Simulation summary

crystal, symmetry, functional, remark, formation energy referenced to the I-43m phases of Rb3BiS4 and Rb3AsS4 [meV atom⁻¹]
Rb6BiAsS8, P-43m, PBEsol, doubtful: the cell and its end members may not have kept one structure, 1.792